DFT results

solid Zn(tmeda)(C3F5O2)(Et) (C3F5O2 has SMILES O=C([O-])C(F)(F)C(F)(F)F), molecular crystal, space group P21/c, 4 formula units per primitive cell by rev-vdW-DF2 => nearest Zn–C distance between neighboring molecules 4.16 Å